Ba4SrSn5O15 [P4/mmm] was studied in r2SCAN, where its energy separation ΔE to the next valence band equals 0.00 eV. Within r2SCAN+rVV10, C24H26N4S2 [P-1] is found to have an energy separation ΔE to the next valence band of 0.72 eV.